DFT results

La2NiCuCd4 [Amm2]
functional: r²SCAN
reflectance (450 nm): 57 %
reflectance (550 nm): 63 %
reflectance (633 nm): 60 %
reflectance (650 nm): 59 %

Sc₂HfAlN [P4/mmm]
functional: r²SCAN
reflectance (450 nm): 56 %
reflectance (550 nm): 56 %
reflectance (633 nm): 50 %
reflectance (650 nm): 49 %

K3Li2AlF9 [P-3m1]
functional: r²SCAN
reflectance (450 nm): 2 %
reflectance (550 nm): 1 %
reflectance (633 nm): 1 %
reflectance (650 nm): 1 %

Ba2IrCuN [P4/mmm]
functional: r2SCAN+rVV10
reflectance (450 nm): 45 %
reflectance (550 nm): 47 %
reflectance (633 nm): 46 %
reflectance (650 nm): 46 %

TiMoZn₂ [P4/mmm]
functional: r²SCAN
reflectance (450 nm): 57 %
reflectance (550 nm): 56 %
reflectance (633 nm): 55 %
reflectance (650 nm): 55 %

YPd₇Sb₂ [I4/mmm]
functional: r²SCAN
reflectance (450 nm): 55 %
reflectance (550 nm): 56 %
reflectance (633 nm): 58 %
reflectance (650 nm): 58 %

NaAuIn₂ [Cmcm]
functional: r²SCAN
reflectance (450 nm): 60 %
reflectance (550 nm): 61 %
reflectance (633 nm): 63 %
reflectance (650 nm): 64 %

CaIrN [P4₂/mmc]
functional: r²SCAN
reflectance (450 nm): 53 %
reflectance (550 nm): 35 %
reflectance (633 nm): 59 %
reflectance (650 nm): 61 %

Sr3Pt4Al4 [I-43m]
functional: r²SCAN
reflectance (450 nm): 43 %
reflectance (550 nm): 63 %
reflectance (633 nm): 56 %
reflectance (650 nm): 54 %

ZrMo4 [I4/m]
functional: r²SCAN
reflectance (450 nm): 58 %
reflectance (550 nm): 59 %
reflectance (633 nm): 61 %
reflectance (650 nm): 62 %

MgZrAg₂ [Fm3̄m]
functional: r²SCAN
reflectance (450 nm): 43 %
reflectance (550 nm): 50 %
reflectance (633 nm): 53 %
reflectance (650 nm): 51 %

Pa₂N₂Po [I4/mmm]
functional: r²SCAN
reflectance (450 nm): 36 %
reflectance (550 nm): 34 %
reflectance (633 nm): 31 %
reflectance (650 nm): 31 %

Ba₃Rh₇Si₂ [R3̄m]
functional: r²SCAN
reflectance (450 nm): 48 %
reflectance (550 nm): 51 %
reflectance (633 nm): 56 %
reflectance (650 nm): 56 %

MgPd2In2 [P4/mbm]
functional: r²SCAN
reflectance (450 nm): 67 %
reflectance (550 nm): 66 %
reflectance (633 nm): 64 %
reflectance (650 nm): 63 %

LaSc₂Ga₆ [P6/mmm]
functional: r²SCAN
reflectance (450 nm): 45 %
reflectance (550 nm): 49 %
reflectance (633 nm): 52 %
reflectance (650 nm): 52 %

Hf₂Pd₃Hg [P4mm]
functional: r²SCAN
reflectance (450 nm): 45 %
reflectance (550 nm): 42 %
reflectance (633 nm): 41 %
reflectance (650 nm): 41 %